Relaxed structures from a DFT study of the gas-phase oxidative addition Ru(dmbd)(CO)2 + CH3OH → RuH(CH3O)(dmbd)(CO)2; dmbd: 2,3-dimethylbutadiene

They can include metastable forms and fragments. Learned potentials proposed many of the starting structures.

A free molecule (9 C, 14 H, 3 O and 1 Ru atoms, singlet), relaxed in ωB97X-D3(BJ):
27
pbc="F F F"
Ru 0.668 0.546 0.394
C -0.81 -1.061 1.339
H -1.249 -0.954 2.335
H 0.002 -1.784 1.236
C -1.446 -0.457 0.277
C -2.758 0.265 0.488
H -3.562 -0.26 -0.055
H -3.021 0.275 1.554
H -2.741 1.303 0.129
C -0.826 -0.419 -1.069
C 0.418 -0.971 -1.311
H 0.871 -1.729 -0.668
H 0.869 -0.815 -2.293
C -1.554 0.299 -2.183
H -0.883 0.466 -3.036
H -2.389 -0.334 -2.526
H -1.978 1.265 -1.88
C 3.231 -1.015 0.621
H 3.328 -1.089 -0.485
H 3.753 -1.888 1.058
H 3.793 -0.108 0.927
O 1.902 -1.008 1.05
C -0.121 2.163 -0.123
O -0.53 3.188 -0.435
C 1.327 1.29 2.004
O 1.761 1.692 2.977
H 1.943 1.141 -0.323
